{"compound": "Ru(0001), with a full layer of H in fcc hollows versus methylated amorphous SiO2 (a model of SiOCH), with 2.8 Si-CH3 and 1.4 OH per nm²", "system": "initial uptake of bis(ethylcyclopentadienyl)ruthenium after the inhibitor (dimethylamino)trimethylsilane (100 Pa; a layer with a one-molecule gap in each cell wherever it stays, which leaves SiOCH with none), precursor at 10 Pa", "method": "transition-state theory on optB88-vdW//r2SCAN+rVV10 (no better than guessing on published processes)", "remark": "r2SCAN+rVV10 missed its lab check on sticking probabilities; first steps on ideal surfaces, not a film's selectivity; one patch of a glass that a learned potential made; the slab may have a lower form; this approach missed its lab check on selectivity; uptake on H-covered Ru may be too high; uptake on SiOCH may be too high", "log10 of the uptake rate on H-covered Ru over that on SiOCH (250 °C)": 2.8, "log10 of the uptake rate on H-covered Ru over that on SiOCH (350 °C)": 1.6}